{"formula": "Mg3Nb2O8", "sg": "Cmce", "case": "interstitial Nb", "xc": "r2SCAN with HSE06 band edges", "no-phonon line energy for electron trapping by the defect in charge state +5 [eV]": 3.66, "lattice relaxation energy for electron capture by the +5 charge state [eV]": 0.55, "average phonon energy for electron capture in charge state +5 [meV]": 68, "lower limit of the Huang-Rhys parameter for electron capture at q = +5": 8.0, "classical barrier for electron capture by multiphonon emission at a center of charge +5 [eV]": 4.46, "PL band maximum ħω_max for radiative capture of a CBM electron in charge state +5 [eV]": 3.12}
{"formula": "double perovskite barium indium niobate", "case": "niobium on the indium site (Nb(In))", "xc": "r2SCAN with HSE06 band edges", "remark": "further charges may be stable", "no-phonon line energy for hole trapping by the defect in charge state +1 [eV]": 4.11, "lattice reorganization energy λ (h⁺ capture, initial q = +1) [eV]": 0.82, "average vibrational quantum for hole capture by a center of charge +1 [meV]": 81, "peak photon energy emitted if hole capture by the +1 charge state is radiative [eV]": 3.30, "emission FWHM at room temperature for hole capture in charge state +1 [eV]": 0.63}
{"formula": "hexagonal lanthanum oxide", "case": "tungsten at the lanthanum position (W(La))", "xc": "r2SCAN with HSE06 band edges", "remark": "further charges may be stable", "no-phonon line energy for hole trapping by the defect in charge state +2 [eV]": 3.40, "lattice reorganization energy λ (h⁺ capture, initial q = +2) [eV]": 1.06, "average vibrational quantum for hole capture by a center of charge +2 [meV]": 65, "Huang–Rhys factor (lower bound) for hole capture in the +2 charge state": 16.2, "classical hole capture barrier (q = +2) [eV]": 1.29, "peak photon energy emitted if hole capture by the +2 charge state is radiative [eV]": 2.34}
{"formula": "3R-MoS2", "sg": "R3m", "case": "F on S's site, site 3a at 0 0 0.42", "xc": "hybrid DFT (HSE06)", "no-phonon line energy for electron trapping by the defect in charge state +1 [eV]": 0.77, "lattice relaxation energy for electron capture by the +1 charge state [eV]": 0.29, "average phonon energy for electron capture in charge state +1 [meV]": 18, "lower limit of the Huang-Rhys parameter for electron capture at q = +1": 16.7, "classical barrier for electron capture by multiphonon emission at a center of charge +1 [eV]": 0.19, "PL band maximum ħω_max for radiative capture of a CBM electron in charge state +1 [eV]": 0.48}
{"formula": "K2Zn(H2P2O7)2·2H2O", "sg": "P-1, No. 2", "case": "interstitial zinc (Zn(i))", "xc": "r2SCAN with HSE06 band edges", "remark": "further charges may be stable", "no-phonon line energy for hole trapping by the defect in charge state +1 [eV]": 3.59, "lattice reorganization energy λ (h⁺ capture, initial q = +1) [eV]": 1.90, "peak photon energy emitted if hole capture by the +1 charge state is radiative [eV]": 1.69, "emission FWHM at room temperature for hole capture in charge state +1 [eV]": 0.93}
{"formula": "bytízite (Cu3SbSe3)", "case": "interstitial selenium (Se(i))", "xc": "r2SCAN with HSE06 band edges", "no-phonon line energy for hole trapping by the defect in charge state -1 [eV]": 0.92}
{"formula": "cubic BAs", "sg": "F-43m", "case": "interstitial H", "xc": "hybrid DFT (HSE06)", "no-phonon line energy for hole trapping by the defect in charge state -1 [eV]": 1.03, "lattice reorganization energy λ (h⁺ capture, initial q = -1) [eV]": 0.56, "peak photon energy emitted if hole capture by the -1 charge state is radiative [eV]": 0.47, "emission FWHM at room temperature for hole capture in charge state -1 [eV]": 0.42}
{"formula": "Ca3BN3", "sg": "P4/mmm, No. 123", "case": "boron-site vacancy (V(B))", "xc": "r2SCAN with HSE06 band edges", "no-phonon line energy for electron trapping by the defect in charge state +1 [eV]": 0.66, "lattice relaxation energy for electron capture by the +1 charge state [eV]": 0.75, "average phonon energy for electron capture in charge state +1 [meV]": 78, "lower limit of the Huang-Rhys parameter for electron capture at q = +1": 9.7, "classical barrier for electron capture by multiphonon emission at a center of charge +1 [eV]": 0.00}
{"formula": "rocksalt lead sulfide", "case": "interstitial chromium atom (Cr(i))", "xc": "hybrid DFT (HSE06)", "remark": "further charges may be stable", "no-phonon line energy for electron trapping by the defect in charge state +2 [eV]": 0.44, "lattice relaxation energy for electron capture by the +2 charge state [eV]": 0.42, "average phonon energy for electron capture in charge state +2 [meV]": 21, "lower limit of the Huang-Rhys parameter for electron capture at q = +2": 19.8, "classical barrier for electron capture by multiphonon emission at a center of charge +2 [eV]": 0.00}
{"formula": "Zn2SnSiP4", "sg": "I-4, No. 82", "case": "gadolinium at the zinc position (Gd(Zn)), site 2c at 0 0.5 0.25", "xc": "r2SCAN with HSE06 band edges", "no-phonon line energy for hole trapping by the defect in charge state 0 [eV]": 1.73, "lattice reorganization energy λ (h⁺ capture, initial q = 0) [eV]": 0.08, "peak photon energy emitted if hole capture by the 0 charge state is radiative [eV]": 1.65, "emission FWHM at room temperature for hole capture in charge state 0 [eV]": 0.15}
{"formula": "ferroelectric orthorhombic hafnium oxide", "case": "manganese at the hafnium position (Mn(Hf))", "xc": "r2SCAN with HSE06 band edges", "remark": "further charges may be stable", "no-phonon line energy for hole trapping by the defect in charge state -2 [eV]": 3.12, "lattice reorganization energy λ (h⁺ capture, initial q = -2) [eV]": 1.19, "average vibrational quantum for hole capture by a center of charge -2 [meV]": 55, "Huang–Rhys factor (lower bound) for hole capture in the -2 charge state": 21.4, "classical hole capture barrier (q = -2) [eV]": 0.79, "peak photon energy emitted if hole capture by the -2 charge state is radiative [eV]": 1.93}
{"formula": "La3YO6", "sg": "R-3, No. 148", "case": "vanadium at the yttrium position, site 3a at 0 0 0", "xc": "r2SCAN with HSE06 band edges", "no-phonon line energy for electron trapping by the defect in charge state +2 [eV]": 3.04, "lattice relaxation energy for electron capture by the +2 charge state [eV]": 0.91, "average phonon energy for electron capture in charge state +2 [meV]": 68, "lower limit of the Huang-Rhys parameter for electron capture at q = +2": 13.5, "classical barrier for electron capture by multiphonon emission at a center of charge +2 [eV]": 1.25, "PL band maximum ħω_max for radiative capture of a CBM electron in charge state +2 [eV]": 2.13}
{"formula": "stannite copper cadmium tin sulfide", "case": "nitrogen at the sulfur position (N(S))", "xc": "DD-RSH-CAM", "no-phonon line energy for hole trapping by the defect in charge state -1 [eV]": 1.30, "lattice reorganization energy λ (h⁺ capture, initial q = -1) [eV]": 0.28, "average vibrational quantum for hole capture by a center of charge -1 [meV]": 44, "peak photon energy emitted if hole capture by the -1 charge state is radiative [eV]": 1.02, "emission FWHM at room temperature for hole capture in charge state -1 [eV]": 0.31}
{"formula": "Sr2ZnPdO5", "sg": "Cmc21, No. 36", "case": "palladium on the zinc site (Pd(Zn))", "xc": "r2SCAN with HSE06 band edges", "no-phonon line energy for hole trapping by the defect in charge state 0 [eV]": 1.39, "lattice reorganization energy λ (h⁺ capture, initial q = 0) [eV]": 0.70, "average vibrational quantum for hole capture by a center of charge 0 [meV]": 28, "Huang–Rhys factor (lower bound) for hole capture in the 0 charge state": 25.3, "classical hole capture barrier (q = 0) [eV]": 0.17, "peak photon energy emitted if hole capture by the 0 charge state is radiative [eV]": 0.69}
{"formula": "triclinic magnesium pyrovanadate", "case": "vanadium on the magnesium site, site 2i at 0.07 0.29 0.58", "xc": "r2SCAN with HSE06 band edges", "remark": "further charges may be stable", "no-phonon line energy for hole trapping by the defect in charge state +1 [eV]": 2.61, "lattice reorganization energy λ (h⁺ capture, initial q = +1) [eV]": 0.66, "average vibrational quantum for hole capture by a center of charge +1 [meV]": 78, "peak photon energy emitted if hole capture by the +1 charge state is radiative [eV]": 1.95, "emission FWHM at room temperature for hole capture in charge state +1 [eV]": 0.56}
{"formula": "Mg4ZnO5", "sg": "C2/m", "case": "interstitial Mg", "xc": "r2SCAN with HSE06 band edges", "remark": "further charges may be stable", "no-phonon line energy for hole trapping by the defect in charge state +1 [eV]": 3.81}
{"formula": "Si (silicon)", "case": "substitutional cadmium dopant (Cd(Si))", "xc": "hybrid DFT (HSE06)", "no-phonon line energy for electron trapping by the defect in charge state 0 [eV]": 0.60, "lattice relaxation energy for electron capture by the 0 charge state [eV]": 0.15, "average phonon energy for electron capture in charge state 0 [meV]": 46, "PL band maximum ħω_max for radiative capture of a CBM electron in charge state 0 [eV]": 0.45, "luminescence band width at room temperature for capture of an electron by the defect with charge 0 [eV]": 0.23}
{"formula": "C6H5K2NaO7 (sodium dipotassium citrate)", "sg": "P-1, No. 2", "case": "fluorine at the oxygen position (F(O)), site 2i at 0.41 0.09 0.2", "xc": "r2SCAN+rVV10 with HSE06 band edges", "remark": "further charges may be stable", "no-phonon line energy for electron trapping by the defect in charge state +1 [eV]": 3.42}
{"formula": "Sm2CoScO6", "sg": "P21/c, No. 14", "case": "oxygen-site vacancy (V(O)), site 4e at 0.33 0.03 0.24", "xc": "r2SCAN with HSE06 band edges", "remark": "further charges may be stable", "no-phonon line energy for electron trapping by the defect in charge state +2 [eV]": 2.31, "lattice relaxation energy for electron capture by the +2 charge state [eV]": 0.60, "luminescence band width at room temperature for capture of an electron by the defect with charge +2 [eV]": 0.50}
{"formula": "YAgSe2", "sg": "P212121, No. 19", "case": "interstitial selenium (Se(i))", "xc": "r2SCAN with HSE06 band edges", "remark": "further charges may be stable", "no-phonon line energy for hole trapping by the defect in charge state -2 [eV]": 1.08}
{"formula": "TeSeO4", "sg": "Cc, No. 9", "case": "niobium at the tellurium position (Nb(Te))", "xc": "r2SCAN with HSE06 band edges", "no-phonon line energy for hole trapping by the defect in charge state -3 [eV]": 2.38, "lattice reorganization energy λ (h⁺ capture, initial q = -3) [eV]": 0.66, "average vibrational quantum for hole capture by a center of charge -3 [meV]": 51, "peak photon energy emitted if hole capture by the -3 charge state is radiative [eV]": 1.72, "emission FWHM at room temperature for hole capture in charge state -3 [eV]": 0.50}
{"formula": "zincblende Ge0.5Si0.5", "case": "sulfur at the germanium position (S(Ge))", "xc": "DD-RSH-CAM", "remark": "further charges may be stable", "no-phonon line energy for hole trapping by the defect in charge state 0 [eV]": 0.64, "lattice reorganization energy λ (h⁺ capture, initial q = 0) [eV]": 0.08, "peak photon energy emitted if hole capture by the 0 charge state is radiative [eV]": 0.56, "emission FWHM at room temperature for hole capture in charge state 0 [eV]": 0.15}
{"formula": "CsTa3O6(SeO3)2", "sg": "P-3m1, No. 164", "case": "chlorine at the oxygen position (Cl(O)), site 6i at 0.49 0.51 0.82", "xc": "r2SCAN with HSE06 band edges", "no-phonon line energy for hole trapping by the defect in charge state 0 [eV]": 3.18, "lattice reorganization energy λ (h⁺ capture, initial q = 0) [eV]": 1.77, "average vibrational quantum for hole capture by a center of charge 0 [meV]": 42, "classical hole capture barrier (q = 0) [eV]": 0.28, "peak photon energy emitted if hole capture by the 0 charge state is radiative [eV]": 1.40, "emission FWHM at room temperature for hole capture in charge state 0 [eV]": 0.78}
{"formula": "sillenite Bi12GeO20", "case": "interstitial oxygen (O(i))", "xc": "r2SCAN with HSE06 band edges", "remark": "further charges may be stable", "no-phonon line energy for electron trapping by the defect in charge state 0 [eV]": 2.07, "lattice relaxation energy for electron capture by the 0 charge state [eV]": 1.25, "average phonon energy for electron capture in charge state 0 [meV]": 58, "classical barrier for electron capture by multiphonon emission at a center of charge 0 [eV]": 0.14, "PL band maximum ħω_max for radiative capture of a CBM electron in charge state 0 [eV]": 0.82, "luminescence band width at room temperature for capture of an electron by the defect with charge 0 [eV]": 0.70}